DFT results

## tetragonal NiIn₂SnTe (space group P4/mmm)
r2SCAN+rVV10 results
bulk elastic modulus: 66 GPa

## Ca5MgS6 (space group C2/m)
r²SCAN results
calculated Eg (direct): 3.55 eV

## orthorhombic Y₂PtSi₃ (space group Imm2)
r²SCAN results
heat of formation: -1.03 eV/atom

## Ta3Nb (space group Fm-3m)
r²SCAN results
modulus of elasticity in shear: 58.0 GPa
Young's modulus (Y): 158 GPa
Poisson's ratio (μ): 0.37
theoretical density: 14.6 g cm⁻³
inverse volume compressibility: 196 GPa
Ranganathan–Ostoja-Starzewski anisotropy index: 0.02

## Ni3Mo2O8(TeO3) (space group C2/m)
r2SCAN+U shifted to the HSE06 gap results
static index of refraction (electronic only): 2.21
ε_inf: 4.86
optical constant n at 589 nm: 2.29
zero-frequency electronic birefringence Δn(0): 0.099
Δn at 589 nm: 0.113
νd: 20

## orthorhombic VCoSi (space group Pnma)
r²SCAN results
stiffness matrix element C11: 336 GPa
stiffness matrix element C12: 137 GPa
stiffness matrix element C13: 114 GPa
stiffness matrix element C22: 255 GPa
stiffness matrix element C23: 137 GPa
stiffness matrix element C33: 396 GPa

## orthorhombic LaCuNb₂O₇Cl (space group Pbam)
HSE results
highest Cu on-site moment magnitude within atom-centered spheres: 0.71 Bohr magnetons
highest Cl on-site moment magnitude within atom-centered spheres: 0.14 Bohr magnetons

## orthorhombic Na₄AgBr₅ (space group Immm)
r2SCAN+rVV10 results
conduction-band effective mass along a: 0.34 mₑ
me*[010]: 0.35 mₑ
c-axis electron effective mass: 0.42 mₑ

## rhombohedral Sc₄PdCu₂Ag (space group R3̄m)
r²SCAN results
ħω_p: 4.89 eV
Fermi velocity vF (rms): 5.05 ×10⁵ m/s
ρλ: 10.9 ×10⁻¹⁶ Ω m²
lowest free-carrier plasma energy: 4.84 eV
largest principal plasma frequency: 4.92 eV
product of bulk resistivity and mean free path (ρ0λ) along the optimal axis: 10.8 ×10⁻¹⁶ Ω m²

## ScNiAs2 (space group P4/nmm)
r²SCAN results
bulk elastic modulus: 105 GPa

## NiMn3Sn2(PO4)6 (space group P1)
r2SCAN+U results
total magnetic moment per atom: 0.00 μB per atom

## Ca3Ir4In7 (space group C2/m)
r²SCAN results
5d orbital population per Ir atom (occupied states): 8.3
barycentre of the filled part of the Ir 5d band referenced to the Fermi energy: -2.15 eV
5s orbital population per In atom (occupied states): 1.2
barycentre of the filled part of the In 5s band referenced to the Fermi energy: -5.92 eV
5p orbital population per In atom (occupied states): 2.2
barycentre of the filled part of the In 5p band referenced to the Fermi energy: -3.22 eV